DFT results

## orthorhombic titanium silicide TiSi in Pnma, bound Ar–vacancy pair, with the vacancy on the Ti site,
PBEsol on rescaled r2SCAN geometries results
remark: not checked against measurements; the small cell strains the interstitial, raising its energy
log10 of the vacancies per host atom needed to trap half of the Ar (100 °C): -60.5
log10 of the vacancies per host atom needed to trap half of the Ar (400 °C): -33.8
log10 of the vacancies per host atom needed to trap half of the Ar (800 °C): -21.5

## orthorhombic rhodium silicide RhSi in Pnma, bound Ar–vacancy pair, with the vacancy on the Si site,
r2SCAN+rVV10 on rescaled r2SCAN geometries results
remark: not checked against measurements; the small cell strains the interstitial, raising its energy
log10 of the vacancies per host atom needed to trap half of the Ar (100 °C): -66.6
log10 of the vacancies per host atom needed to trap half of the Ar (400 °C): -37.1
log10 of the vacancies per host atom needed to trap half of the Ar (800 °C): -23.4